Simulation summary

[RPBE on r2SCAN geometries] substitutional Be on the W site in amorphous Ta40W35Si25, unweighted average over sites (remark: not checked against measurements; a learned potential made the glass; only 1 site gave a value; sites were chosen for an easy hop of the host's atom): binding energy to a neighbouring W vacancy (positive if they attract) = 0.34 eV, barrier to hop into a neighbouring W vacancy = 1.96 eV, activation energy of the vacancy hop relative to W's own (barrier difference less binding) = -0.97 eV